| Formula | Space group | System | Method | Energy of formation [eV] |
|---|---|---|---|---|
| Co7NiB8 | Pm, monoclinic | neutral oxygen interstitial, 32 atoms per supercell, pure elements as reference | GGA-PBEsol | 3.9 |